Simulation summary

Q: What does HSE06 on r2SCAN geometries give for GaAs (F-43m) with Te on 6.25% of the As sites (1.4×10²¹ cm⁻³) (periodic array of neutral dopants, at the undoped r2SCAN lattice, no spin-orbit coupling) (remark: not checked against measurements)?
A: The doped-to-undoped band velocity ratio at the Fermi surface, corrected for supercell band folding is 1, the unfolded-band spectral weight at kF is 98 %, the Te-projected weight of the band at EF is 3.9 % and the contribution of the replaced host atom to the band at the Fermi surface before doping is 2.4 %.

Task: estimate the r2SCAN result for hexagonal ZnO (P63mc) with Ca substituting for 2.78% of the Zn atoms (1.2×10²¹ cm⁻³) (neutral dopants in a periodic supercell, undoped r2SCAN lattice parameters, without SOC) (remark: not checked against measurements).
Answer: doped-to-undoped conduction band velocity ratio at the filling level for one electron per dopant, corrected for supercell band folding 1, unfolded CB spectral weight at EF assuming 1 e⁻ per dopant 97 %, Ca-projected weight of the conduction band at the EF expected for one electron per dopant 0.4 % and replaced-atom character of the undoped conduction band at the energy corresponding to a filling of one electron per dopant 1.2 %

Q: What does r2SCAN give for SiGe:In (F-43m, [In] = 1.5×10²¹ cm⁻³, 6.25% of the Si sublattice) (atomically ordered alloy, neutral dopants on a regular lattice, r2SCAN cell of the dopant-free crystal, SOC off) (remark: not checked against measurements; the mass is rough, as the band is strongly mixed)?
A: The doped-to-undoped band velocity ratio at the Fermi surface, corrected for supercell band folding is 0.97.

Task: estimate the r2SCAN result for GaN (space group P6_3mc) doped with 6.1×10²⁰ cm⁻³ of Sn replacing 1.39% of the Ga atoms (neutral dopants in a periodic supercell, undoped r2SCAN lattice parameters, without SOC) (remark: not checked against measurements).
Answer: doped-to-undoped band velocity ratio at the Fermi surface, corrected for supercell band folding 0.95, unfolded-band spectral weight at kF 87 %, Sn-projected weight of the band at EF 4.5 % and contribution of the replaced host atom to the band at the Fermi surface before doping 0.5 %

Q: What does r2SCAN give for sulfur-doped SnO2 (space group P42/mnm) with 2.08% of the oxygen substituted (1.1×10²¹ dopant atoms/cm³) (periodic array of neutral dopants, at the undoped r2SCAN lattice, site symmetry m, no spin-orbit coupling) (remark: not checked against measurements; another form is close in energy, and other methods may prefer it)?
A: The doped-to-undoped conduction band velocity ratio at the filling level for one electron per dopant, corrected for supercell band folding is 1, the unfolded CB spectral weight at EF assuming 1 e⁻ per dopant is 96 %, the S-projected weight of the conduction band at the EF expected for one electron per dopant is 1.7 % and the replaced-atom character of the undoped conduction band at the energy corresponding to a filling of one electron per dopant is 1.0 %.

Task: estimate the LAK on r2SCAN geometries result for SiGe (F-43m) with Ga on 6.25% of the Ge sites (1.5×10²¹ cm⁻³) (ordered alloy, periodic array of neutral dopants, at the undoped r2SCAN lattice, no spin-orbit coupling) (remark: not checked against measurements).
Answer: doped-to-undoped band velocity ratio at the Fermi surface, corrected for supercell band folding 1, unfolded-band spectral weight at kF 85 %, Ga-projected weight of the band at EF 8.1 % and contribution of the replaced host atom to the band at the Fermi surface before doping 3.7 %

Task: estimate the r2SCAN result for GaN (P63mc) with Si on 6.25% of the N sites (2.7×10²¹ cm⁻³) (periodic array of neutral dopants, at the undoped r2SCAN lattice, no spin-orbit coupling) (remark: not checked against measurements).
Answer: band velocity relative to the undoped band's (corrected for the array's band folding, valence band, at the level that one hole per dopant would reach) 0.97, percentage of spectral weight left in the unfolded valence band at the level reached if each dopant contributed one hole 55 %, share of the band on Si (valence band, at the level that one hole per dopant would reach) 0.2 % and share of the band on the replaced atom before doping (valence band, at the level that one hole per dopant would reach) 4.8 %

Q: What does r2SCAN give for InP (F-43m) with Si replacing 3.12% of the In atoms (6.1×10²⁰ cm⁻³) (periodically arranged neutral impurities, cell dimensions from r2SCAN+rVV10 for the undoped crystal, no spin-orbit interaction) (remark: not checked against measurements)?
A: The doped-to-undoped band velocity ratio at the Fermi surface, corrected for supercell band folding is 0.94, the unfolded-band spectral weight at kF is 91 %, the Si-projected weight of the band at EF is 3.2 % and the contribution of the replaced host atom to the band at the Fermi surface before doping is 1.9 %.

Task: estimate the TASK on r2SCAN geometries result for β-Ga2O3 (C2/m) with Zr on 1.67% of the Ga sites (6.3×10²⁰ cm⁻³) (periodic array of neutral dopants, site beside 6 O, at the undoped r2SCAN lattice, no spin-orbit coupling) (remark: not checked against measurements).
Answer: doped-to-undoped band velocity ratio at the Fermi surface, corrected for supercell band folding 0.99, unfolded-band spectral weight at kF 98 %, Zr-projected weight of the band at EF 0.6 % and contribution of the replaced host atom to the band at the Fermi surface before doping 0.9 %

Task: estimate the HSE06 on r2SCAN geometries result for Ge (Fd-3m) doped with 1.85 at.% substitutional Sb (8.1×10²⁰ cm⁻³) (periodic dopants in charge state q = 0, undoped lattice parameters from r2SCAN, w/o SOC, CB edge taken as Ec(L)) (remark: not checked against measurements).
Answer: doped-to-undoped band velocity ratio at the Fermi surface, corrected for supercell band folding 1, unfolded-band spectral weight at kF 97 %, Sb-projected weight of the band at EF 4.5 % and contribution of the replaced host atom to the band at the Fermi surface before doping 1.9 %

Task: estimate the LAK on r2SCAN geometries result for 4H-SiC (P63mc) with P on 2.78% of the C sites (1.3×10²¹ cm⁻³) (periodic array of neutral dopants, site beside 4 Si (hexagonal), at the undoped r2SCAN lattice, site symmetry 3m, no spin-orbit coupling) (remark: not checked against measurements; another form is close in energy, and other methods may prefer it).
Answer: doped-to-undoped band velocity ratio at the Fermi surface, corrected for supercell band folding 0.98, unfolded-band spectral weight at kF 88 %, P-projected weight of the band at EF 3.6 % and contribution of the replaced host atom to the band at the Fermi surface before doping 0.7 %

Task: estimate the HSE06 on r2SCAN geometries result for GaAs (F-43m) with Zn on 3.7% of the Ga sites (8.1×10²⁰ cm⁻³) (periodic array of neutral dopants, at the undoped r2SCAN lattice, no spin-orbit coupling) (remark: not checked against measurements).
Answer: doped-to-undoped band velocity ratio at the Fermi surface, corrected for supercell band folding 1, unfolded-band spectral weight at kF 96 %, Zn-projected weight of the band at EF 2.4 % and contribution of the replaced host atom to the band at the Fermi surface before doping 1.0 %

Task: estimate the r2SCAN on r2SCAN+rVV10 geometries result for hexagonal WSe2 (2H, P63/mmc) with 12.5% Nb occupancy of the W site (2.0×10²¹ Nb atoms/cm³) (bulk layered host at its undoped r2SCAN+rVV10 lattice constants, regularly spaced neutral dopants, without spin-orbit effects) (remark: not checked against measurements).
Answer: doped-to-undoped band velocity ratio at the Fermi surface, corrected for supercell band folding 0.95, unfolded-band spectral weight at kF 90 %, Nb-projected weight of the band at EF 13 % and contribution of the replaced host atom to the band at the Fermi surface before doping 9.4 %

Q: What does r2SCAN on r2SCAN+rVV10 geometries give for Re-substituted 2H-MoTe2 (P63/mmc, 4.17% of Mo replaced, N_Re = 5.4×10²⁰ cm⁻³) (bulk layered crystal, periodic array of neutral dopants, at the undoped r2SCAN+rVV10 lattice, site symmetry mm2, no spin-orbit coupling) (remark: not checked against measurements; another form is close in energy, and other methods may prefer it)?
A: The doped-to-undoped conduction band velocity ratio at the filling level for one electron per dopant, corrected for supercell band folding is 1, the unfolded CB spectral weight at EF assuming 1 e⁻ per dopant is 86 %, the Re-projected weight of the conduction band at the EF expected for one electron per dopant is 6.7 % and the replaced-atom character of the undoped conduction band at the energy corresponding to a filling of one electron per dopant is 3.1 %.

Task: estimate the r2SCAN result for SiGe (F-43m) with In replacing 3.7% of the Si atoms (8.7×10²⁰ cm⁻³) (atomically ordered alloy, neutral dopants on a regular lattice, r2SCAN cell of the dopant-free crystal, SOC off) (remark: not checked against measurements).
Answer: doped-to-undoped band velocity ratio at the Fermi surface, corrected for supercell band folding 0.97, unfolded-band spectral weight at kF 74 %, In-projected weight of the band at EF 9.4 % and contribution of the replaced host atom to the band at the Fermi surface before doping 1.5 %

Task: estimate the HSE06 on r2SCAN+rVV10 geometries result for 2H-MoTe2 (P63/mmc) with Ta on 12.5% of the Mo sites (1.6×10²¹ cm⁻³) (bulk layered crystal, periodic array of neutral dopants, at the undoped r2SCAN+rVV10 lattice, no spin-orbit coupling) (remark: not checked against measurements; the band is ill-defined at some k-points; the mass is rough, as the band is strongly mixed).
Answer: doped-to-undoped band velocity ratio at the Fermi surface, corrected for supercell band folding 1.06

Q: What does LAK on r2SCAN geometries give for SiC (polytype 4H, P63mc) with 3.8×10²⁰ cm⁻³ of Ge impurities at 0.781% occupancy of the C sublattice (charge-neutral periodic doping, quasicubic site bonded to 4 silicon atoms, cell fixed to the undoped r2SCAN lattice, dopant site symmetry 3m, no spin-orbit interaction) (remark: not checked against measurements; another form is close in energy, and other methods may prefer it)?
A: The doped-to-undoped conduction band velocity ratio at the filling level for one electron per dopant, corrected for supercell band folding is 0.97, the unfolded CB spectral weight at EF assuming 1 e⁻ per dopant is 93 %, the Ge-projected weight of the conduction band at the EF expected for one electron per dopant is 0.6 % and the replaced-atom character of the undoped conduction band at the energy corresponding to a filling of one electron per dopant is 0.4 %.

Task: estimate the LAK on r2SCAN geometries result for As-doped 4H-SiC (P6₃mc, 3.0×10²¹ cm⁻³, 6.25% of Si sites substituted) (charge-neutral periodic doping, quasicubic site bonded to 4 carbon atoms, cell fixed to the undoped r2SCAN lattice, dopant site symmetry 3m, no spin-orbit interaction) (remark: not checked against measurements; another form is close in energy, and other methods may prefer it).
Answer: doped-to-undoped band velocity ratio at the Fermi surface, corrected for supercell band folding 0.98, unfolded-band spectral weight at kF 85 %, As-projected weight of the band at EF 18 % and contribution of the replaced host atom to the band at the Fermi surface before doping 4.6 %

Q: What does LAK on r2SCAN geometries give for 3C-SiC:In (F-43m, 0.926% of C sites, [In] = 4.5×10²⁰ cm⁻³) (neutral dopants in a periodic supercell, undoped r2SCAN lattice parameters, without SOC) (remark: not checked against measurements)?
A: The band velocity relative to the undoped band's (corrected for the array's band folding, valence band, at the level that one hole per dopant would reach) is 0.96, the percentage of spectral weight left in the unfolded valence band at the level reached if each dopant contributed one hole is 85 %, the share of the band on In (valence band, at the level that one hole per dopant would reach) is 0.3 % and the share of the band on the replaced atom before doping (valence band, at the level that one hole per dopant would reach) is 0.7 %.

Task: estimate the LAK on r2SCAN geometries result for hexagonal ZnO (P63mc) with Al substituting for 2.78% of the Zn atoms (1.2×10²¹ cm⁻³) (neutral dopants in a periodic supercell, undoped r2SCAN lattice parameters, without SOC) (remark: not checked against measurements).
Answer: doped-to-undoped band velocity ratio at the Fermi surface, corrected for supercell band folding 1, unfolded-band spectral weight at kF 99 %, Al-projected weight of the band at EF 0.6 % and contribution of the replaced host atom to the band at the Fermi surface before doping 1.2 %

Q: What does LAK on r2SCAN geometries give for InGaZnO4 (R3m) with W on 11.1% of the Zn sites (1.4×10²¹ cm⁻³) (crystal with Ga and Zn in separate layers, periodic array of neutral dopants, at the undoped r2SCAN lattice, site symmetry m, no spin-orbit coupling) (remark: not checked against measurements)?
A: The doped-to-undoped band velocity ratio at the Fermi surface, corrected for supercell band folding is 1, the unfolded-band spectral weight at kF is 96 %, the W-projected weight of the band at EF is 1.7 % and the contribution of the replaced host atom to the band at the Fermi surface before doping is 1.2 %.

Task: estimate the r2SCAN result for InP (F-43m) with Si on 3.7% of the In sites (7.3×10²⁰ cm⁻³) (periodic array of neutral dopants, at the undoped r2SCAN+rVV10 lattice, no spin-orbit coupling) (remark: not checked against measurements; the band is ill-defined at some k-points).
Answer: doped-to-undoped band velocity ratio at the Fermi surface, corrected for supercell band folding 1.06, unfolded-band spectral weight at kF 81 %, Si-projected weight of the band at EF 7.4 % and contribution of the replaced host atom to the band at the Fermi surface before doping 2.3 %

Task: estimate the LAK on r2SCAN+rVV10 geometries result for V-substituted 2H-MoSe2 (P63/mmc, 2% of Mo replaced, N_V = 3.2×10²⁰ cm⁻³) (bulk layered host at its undoped r2SCAN+rVV10 lattice constants, regularly spaced neutral dopants, without spin-orbit effects) (remark: not checked against measurements).
Answer: doped-to-undoped band velocity ratio at the Fermi surface, corrected for supercell band folding 0.95, unfolded-band spectral weight at kF 76 %, V-projected weight of the band at EF 8.7 % and contribution of the replaced host atom to the band at the Fermi surface before doping 1.4 %

Q: What does LAK on r2SCAN geometries give for InGaZnO4:Sb (R3m, 25% substitution on the Zn site, [Sb] = 3.1×10²¹ cm⁻³) (non-SOC calculation, crystal with distinct Ga and Zn layers, ordered array of charge-neutral dopants, local symmetry Cs, undoped lattice constants from r2SCAN) (remark: not checked against measurements; its carriers are neither clearly free nor bound)?
A: The doped-to-undoped conduction band velocity ratio at the filling level for one electron per dopant, corrected for supercell band folding is 0.82, the unfolded CB spectral weight at EF assuming 1 e⁻ per dopant is 63 %, the Sb-projected weight of the conduction band at the EF expected for one electron per dopant is 13 % and the replaced-atom character of the undoped conduction band at the energy corresponding to a filling of one electron per dopant is 2.0 %.